| Compound | Symmetry | Functional | Remark | Result |
|---|---|---|---|---|
| monoclinic CoCu | No. 12 | DFT-LDA | - | DOS near E_F (about ±0.2 eV) 0.838 states/eV per atom; average Fermi velocity 3.113 10⁵ m/s; spin polarization ratio near the Fermi energy -61.62 %; maximum atom-resolved spin moment 1.590 Bohr magnetons |
| rhombohedral As2STe2 | No. 160 | PBE+D3(BJ) | doubtful: the gap is so narrow that the bands may be inverted | reciprocal of the direction-averaged inverse hole effective mass 0.043 m_0 |